Calculated properties

With r2SCAN+rVV10, we obtain for amorphous Si55B37Al8 oxide (remark: a learned potential made the glass) a ρ of 2.208 g/cm3, a Young's modulus (Y) of 52.097 GPa, a mean cation coordination number of 3.631, a mean bond length ⟨d⟩ of 1.552 Å and a formation energy per atom of -2.826 eV per atom.
Calculations on amorphous Se$_{78}$In$_{14}$Sn$_8$ with r2SCAN+rVV10 (remark: a learned potential made the glass; its conductivities tend to be high) yield an amorphous limit of thermal conductivity (Cahill–Pohl) at 300 K of 0.28 W m⁻¹ K⁻¹, a Cahill minimum lattice thermal conductivity κ$_{min}$ at high temperature of 0.29 W m⁻¹ K⁻¹, a longitudinal sound velocity v$_l$ of 2.37 km s⁻¹ and a transverse elastic wave velocity of 1.28 km s⁻¹.
Calculations on amorphous In80W20 oxide with r2SCAN+rVV10 (remark: a learned potential made the glass) yield a ρ of 6.84 g/cm3.
With DFT (r2SCAN), we obtain for amorphous Al$_2$O$_3$-HfO$_2$-MgO (28.2 mol% Al$_2$O$_3$ and 24.4 mol% MgO, balance HfO$_2$) (remark: a learned potential made the glass) a static relative permittivity of 13.097.
Calculations on amorphous Pd$_{81}$Si$_{14}$Cu$_5$ with DFT (r2SCAN) (remark: a learned potential made the glass; this method failed its lab check) yield a total thermal conductivity at 600 K of 17.5 W m⁻¹ K⁻¹.
With r2SCAN+rVV10, we obtain for amorphous Al$_2$O$_3$-doped SiO$_2$ (3.1 mol% Al$_2$O$_3$) (remark: a learned potential made the glass) a ρ of 2.229 g/cm3, a Young's modulus (Y) of 72.440 GPa, a mean cation coordination number of 4.005, a mean bond length ⟨d⟩ of 1.627 Å and a formation energy per atom of -2.964 eV per atom.
Calculations on amorphous Se$_{56}$Ge$_{27}$Te$_{17}$ with r2SCAN+rVV10 (remark: a learned potential made the glass; this method failed its lab check; its conductivities tend to be low) yield a thermal conductivity at 600 K from Allen-Feldman theory of 0.138 W m⁻¹ K⁻¹.
Calculations on interstitial F in amorphous SnO2 with hybrid DFT (HSE06) (remark: this method failed its lab check; a learned potential made the glass) yield a standard deviation of the (0/-1) charge transition level above the VBM across sites of 0.29 eV.